{"formula": "In4AlP5", "sg": "Imm2", "case": "at 6 GPa", "xc": "PBEsol", "average volume per atom [Å3/atom]": 22.9}
{"formula": "Sn2Pt2S7Se", "sg": "P3m1", "xc": "PBE+D3(BJ)", "cell parameter a [Å]": 3.634, "c-axis length [Å]": 21.38, "volumetric mass density [g cm⁻³]": 6.322, "average distance from each atom to its closest neighbor [Å]": 2.498, "shortest Sn–X distance (X in the first shell) [Å]": 2.573, "first-shell Sn bond distance (max.) [Å]": 2.672}
{"formula": "MgZnO2", "sg": "Pmn21", "case": "-0.8% biaxial strain in the (001) plane", "xc": "PBE", "strain-induced change in total energy [meV per atom]": 1.089, "⟨σ∥⟩ (tension positive) [GPa]": -1.656}
{"formula": "calcium strontium zirconium oxide CaSrZr2O6", "sg": "Pmm2", "xc": "PBE0+D3(BJ)", "calculated Eg (direct) [eV]": 5.974}
{"formula": "potassium gold indium iodide K2AuInI6", "sg": "P4/mmm", "case": "pressure: 6 GPa", "xc": "PBE", "cell parameter a [Å]": 5.592, "c-axis length [Å]": 11.21, "volumetric mass density [g cm⁻³]": 5.457, "average distance from each atom to its closest neighbor [Å]": 2.993, "shortest Au–X distance (X in the first shell) [Å]": 2.796, "first-shell Au bond distance (max.) [Å]": 2.814}
{"formula": "silver scandium selenide AgScSe2", "sg": "P4/mmm", "xc": "PBE", "average volume per atom [Å3/atom]": 21.5}
{"formula": "iron germanide FeGe2", "sg": "Fmmm", "xc": "PBEsol", "cell parameter a [Å]": 4.883, "unit cell dimension b [Å]": 8.232, "c-axis length [Å]": 8.247, "volumetric mass density [g cm⁻³]": 8.059, "average distance from each atom to its closest neighbor [Å]": 2.491, "experiment": "FeGe2 (tetragonal, I4/mcm): density = 7.7 g/cm³"}
{"formula": "Sb2AlAs3", "sg": "I-4m2", "case": "lattice fixed to that of In2AlAs3", "xc": "r2SCAN", "average distance from each atom to its closest neighbor [Å]": 2.533, "average nearest-neighbor distance at the 4-coordinate Sb site [Å]": 2.693}